DFT results

According to LAK ΔSCF on r²SCAN geometries, an In atom (neighbours O at 2.09, 2.15, 2.21, 2.30 and 2.49 Å; H at 1.75 Å; nearest metal In at 3.12 Å; 1.75 Å from the defect) at interstitial H (charge -1; as H on metal; nearest metals In at 1.8 Å, In at 2.3 Å, In at 2.5 Å, In at 2.5 Å and In at 3.2 Å) in amorphous In2O3 (remark: not checked against measurements; a learned potential made the glass; usually not the lowest form at this charge; without the cell's charged background, about 0.2 eV higher per unit of positive charge) has a core-level In 3d binding-energy shift (relative to its element's mean in the defect-free film) of -0.27 eV.
At the LAK ΔSCF on r²SCAN geometries level, an In atom (with a share of the trapped electrons; neighbours O at 2.18, 2.27, 2.27, 2.30 and 2.37 Å; nearest metal In at 3.07 Å; 2.76 Å from the defect) at interstitial H (charge -1; as a hydroxyl; nearest metals Ga at 2.5 Å, Ga at 2.6 Å, In at 2.8 Å, Ga at 3.1 Å and Ga at 3.1 Å) in a-In–Ga–Zn–O with cation ratio In:Ga:Zn = 2:1:1 (remark: not checked against measurements; a learned potential made the glass; it may ionize in a larger cell; metals trap two of the electrons, and in HSE06 such forms are almost never as stable as charge +1; includes a lasting rearrangement of the glass; without the cell's charged background, about 0.2 eV higher per unit of positive charge) shows a core-level In 3d binding-energy shift (relative to its element's mean in the defect-free film) of -0.35 eV.
According to LAK ΔSCF on r²SCAN geometries, an In atom (with a share of the trapped electrons; neighbours O at 2.10, 2.14, 2.16 and 2.32 Å; nearest metal In at 2.79 Å; 2.38 Å from the defect) at interstitial H (charge -1; as a hydroxyl; nearest metals Ga at 2.4 Å, In at 2.4 Å, Ga at 2.4 Å, In at 2.7 Å and Ga at 2.7 Å) in amorphous indium-gallium oxide (2:1 In:Ga) (remark: not checked against measurements; a learned potential made the glass; the structure isn't a minimum in HSE06; metals trap two of the electrons, and in HSE06 such forms are almost never as stable as charge +1; without the cell's charged background, about 0.2 eV higher per unit of positive charge) has a core-level In 3d binding-energy shift (relative to its element's mean in the defect-free film) of -0.15 eV.
At the HSE06 ΔSCF on r²SCAN geometries level, an In atom (with a share of the trapped electrons; neighbours O at 2.22, 2.27, 2.29, 2.31 and 2.31 Å; nearest metal Zn at 2.68 Å; 4.77 Å from the defect) at interstitial H (charge -1; as a hydroxyl; nearest metals Zn at 2.4 Å, Zn at 2.4 Å, In at 2.7 Å, In at 2.7 Å and Ga at 2.7 Å) in amorphous In-Ga-Zn oxide (In:Ga:Zn = 5:1:3) (remark: not checked against measurements; a learned potential made the glass; it may ionize in a larger cell; metals trap two of the electrons, and in HSE06 such forms are almost never as stable as charge +1; without the cell's charged background, about 0.2 eV higher per unit of positive charge) shows a core-level In 3d binding-energy shift (relative to its element's mean in the defect-free film) of -0.55 eV.
At the HSE06 ΔSCF on r²SCAN geometries level, an In atom (with a share of the trapped electrons; neighbours O at 2.16, 2.17, 2.23 and 2.28 Å; nearest metal In at 2.88 Å; 1.66 Å from the defect) at an O vacancy (charge 0; the missing O was bonded to 3 In; nearest metals In at 1.7 Å, In at 1.8 Å, In at 2.2 Å, In at 3.2 Å and Ga at 3.6 Å) in a-In–Ga–Zn–O with cation ratio In:Ga:Zn = 3:1:1 (remark: not checked against measurements; a learned potential made the glass) shows a core-level In 3d binding-energy shift (relative to its element's mean in the defect-free film) of -0.38 eV.
According to r²SCAN ΔSCF, an In atom (neighbours O at 2.07, 2.07, 2.13, 2.36 and 2.38 Å; nearest metal Ga at 2.96 Å) in a-InGaZnO4 cooled at a rate of 270 × 10¹² K/s (quenched sample no. 7, free of defects) (remark: not checked against measurements; a learned potential made the glass) has a core-level In 3d binding-energy shift (relative to its element's mean in the defect-free film) of 0.31 eV.
According to r²SCAN ΔSCF on HSE06 geometries, an In atom (bonded to 6 O at 2.11 to 2.33 Å; 4.5 Å into the amorphous InGaZnO4 from the interface) in a stack of a-HfO2/a-InGaZnO4 stack (remark: atoms' shifts narrowly missed their lab check; one small model of the interface) has a core-level In 3d binding-energy shift (relative to the mean line inside the amorphous InGaZnO4) of -0.12 eV.
According to LAK ΔSCF on r²SCAN geometries, an In atom (neighbours O at 2.09, 2.11, 2.12, 2.19 and 2.24 Å; nearest metal Ga at 3.25 Å; 2.36 Å from the defect) at an O vacancy (charge +2; the missing O was bonded to 2 In, 1 Ga and 1 Zn; nearest metals Zn at 2.0 Å, Ga at 2.4 Å, In at 2.4 Å, In at 2.4 Å and Zn at 3.2 Å) in amorphous In-Ga-Zn oxide (In:Ga:Zn = 2:1:2) (remark: not checked against measurements; a learned potential made the glass; includes a lasting rearrangement of the glass; without the cell's charged background, about 0.2 eV higher per unit of positive charge) has a core-level In 3d binding-energy shift (relative to its element's mean in the defect-free film) of 0.68 eV.